Compound & Space group & System & Method & Remark & Result \\
\hline
N dangling bond bonded to three Ga in the Al2O3/GaN(0001) interfacial region & - & 1.1 Å into the GaN from interface 2, the N face, (000-1), of GaN against Al2O3, total charge 0, reaction: N• + H2 → N-H + H & RPBE & one path at one site in one model; the released atom ends up bonded, not free; a doubtful saddle; no saddle lies above both ends; not checked against measurements & reverse barrier 0.79 eV \\
atomic O on C6H6-precovered Mo(110) (1.7 C6H6/nm²) & - & 1.75 nm² cell & r2SCAN+rVV10//rev-vdW-DF2 & the same calculation in rev-vdW-DF2 missed its lab check on clean surfaces; the clean surface's cell may differ in width & change in adsorption energy from the clean surface (positive if weaker) -0.05 eV \\
bare Si(001) slab with the (2×1) reconstruction & - & band of the antisymmetric Si-H stretch of SiH2 bonded to two Si (one mode per cell) at the reacting site after the step SiH2(g) → SiH2* (at the two atoms of one dimer (bare Si and bare Si)), 2.4 nm² cell & r2SCAN+rVV10 & the product may have lower forms & harmonic wavenumber 2226 cm-1; anharmonic wavenumber (Morse estimate) 2147 cm-1; harmonic wavenumber with D in place of H 1611 cm-1 \\
alpha-Al2O3 & R-3c & vacancy of O, charge -2, atom: Al with 3 O at 1.97 to 2.16 Å and 2 Al at 2.48 Å, 1.1 Å from the defect & r2SCAN meta-GGA & leaves out electrons in basins with no nucleus & Bader charge of Al (ground state) 2.06 e; change in the Bader charge of Al (from the perfect crystal) -0.45 e \\